First-principles data

When an O atom (bonded to 3 In and 1 Zn; 3.06 Å from the defect) at interstitial H (charge +1; as a hydroxyl; nearest metals Zn at 2.4 Å, Zn at 2.5 Å, Zn at 2.6 Å, Zn at 2.7 Å and In at 2.7 Å) in amorphous InZnO_x (In/Zn = 1/2) is calculated with r²SCAN (remark: such values missed their lab check; a learned potential made the glass), the quadrupole coupling C_Q of ¹⁷O is -1.30 MHz and the field-gradient asymmetry η is 0.70.